According to r²SCAN, the (104) surface plane of tetragonal ZrNi₂Si₂ (I4/mmm, #139) (treated as non-magnetic) has a specific surface energy of 1.98 J/m2.

According to GGA-PBEsol, the (101̄0) surface plane of hexagonal YNi₂Zn₃ (P6/mmm, #191) (treated as non-magnetic) has a specific surface energy of 1.53 J/m2.

According to r²SCAN, the (113) surface plane of tetragonal Rb₂PdGeO₄ (P4₂/m, #84) (remark: may be polar) has a specific surface energy of 0.76 J/m2.

According to r2SCAN+U, the (101̄4) surface plane of rhombohedral La₂FeAlO₆ (R3̄, #148) has a specific surface energy of 1.25 J/m2.

At the r²SCAN level, the (011) surface plane of orthorhombic CsAgTe (Pmma, #51) shows a specific surface energy of 0.18 J/m2.

At the r²SCAN level, the (112̄0) surface plane of rhombohedral TiNb₁₅Co₁₆Ge₁₂Si₄ (R3m, #160) (treated as non-magnetic) shows a specific surface energy of 2.59 J/m2.

According to r²SCAN, the (3-2-12) surface of Ti7WRu6 (R-3) has a specific surface energy of 2.82 J/m2.

At the r²SCAN level, the (010) surface plane of orthorhombic Ti₂Al₅Ge (Cmmm, #65) shows a specific surface energy of 1.63 J/m2.

At the r²SCAN level, the (101̄) surface plane of monoclinic Hf₁₂O₂₃ (C2, #5) shows a specific surface energy of 1.55 J/m2.

At the r²SCAN level, the (111) surface of ZrHg2 (P4/mmm) shows a specific surface energy of 0.75 J/m2.

According to r²SCAN, the (110) surface plane of monoclinic RbGa₄O(OH)₃F₈ (Cm, #8) has a specific surface energy of 0.45 J/m2.

At the r²SCAN level, the (110) surface plane of cubic CoAl₂ (Fm3̄m, #225) (treated as non-magnetic) shows a specific surface energy of 1.68 J/m2.

At the r²SCAN level, the (210) surface plane of orthorhombic ScInAl₂O₆ (Pmc2₁, #26) shows a specific surface energy of 1.72 J/m2.

At the r²SCAN level, the (100) surface plane of orthorhombic YCoGeO₅ (Pbam, #55) (treated as non-magnetic) shows a specific surface energy of 1.87 J/m2.

At the r²SCAN level, the (100) surface of Ba4B11O20F (Cmc21) shows a specific surface energy of 0.58 J/m2.

At the r²SCAN level, the (110) surface of VFeBi (F-43m) shows a specific surface energy of 1.01 J/m2.

According to r²SCAN, the (111) surface plane of monoclinic NiCoO₂ (C2/m, #12) has a specific surface energy of 1.19 J/m2.

At the r²SCAN level, the (100) surface of NaLiS (Pnma) shows a specific surface energy of 0.49 J/m2.

According to r2SCAN+rVV10, the (213) surface of AgCuZnSnTe4 (I-4) has a specific surface energy of 0.51 J/m2.

At the r²SCAN level, the (100) surface plane of monoclinic CuScSi₂O₆ (C2/c, #15) shows a specific surface energy of 1.07 J/m2.

According to r²SCAN, the (111) surface of PdPt5 (Cmmm) has a specific surface energy of 1.90 J/m2.

At the r²SCAN level, the (101) surface plane of monoclinic Sc₃ThZrCN₄ (Cm, #8) shows a specific surface energy of 1.29 J/m2.

According to r2SCAN+rVV10, the (0001) surface plane of trigonal Ti₁₃Se₈S₁₈ (P3̄, #147) has a specific surface energy of 0.18 J/m2.

At the r²SCAN level, the (100) surface plane of orthorhombic MgThO₃ (Pnma, #62) shows a specific surface energy of 1.24 J/m2.

At the r2SCAN+rVV10 level, the (001) surface of NbO(PO4) (P4/n) shows a specific surface energy of 0.59 J/m2.

At the r²SCAN level, the (121) surface plane of orthorhombic V₃Co₂B₄ (Immm, #71) shows a specific surface energy of 2.93 J/m2.

At the r2SCAN+rVV10 level, the (111̄) surface plane of monoclinic (SF₆)(F₂) (C2/c, #15) shows a specific surface energy of 0.08 J/m2.

According to r²SCAN, the (213) surface plane of tetragonal AcVO₄ (I4₁/a, #88) has a specific surface energy of 0.81 J/m2.

At the r²SCAN level, the (101̄0) surface plane of hexagonal WPd₃ (P6₃/mmc, #194) shows a specific surface energy of 1.74 J/m2.

At the r2SCAN+rVV10 level, the (0001) surface of BiCuSe2 (P3m1) shows a specific surface energy of 0.23 J/m2.

At the r²SCAN level, the (211) surface of MgSnP2 (I-42d) shows a specific surface energy of 0.88 J/m2.

According to r²SCAN, the (331) surface plane of cubic Li₆O(AsO₄)Cl (F4̄3m, #216) has a specific surface energy of 0.70 J/m2.